According to rev-vdW-DF2, CH2NC(CH3)NC on Ir(111) has a shortest C–Ir bond length between adsorbate and surface of 1.99 Å, a shortest N–Ir bond length between adsorbate and surface of 2.02 Å, a length of the longest C-N bond within the adsorbed species of 1.44 Å and a C–C bond length in the adsorbate of 1.49 Å.